Calculated properties

- ZrSn$_{2}$S$_{2}$Se$_{4}$ (#12), 2D sheet, 2-layer: rVV10 ionization energy 6.03 eV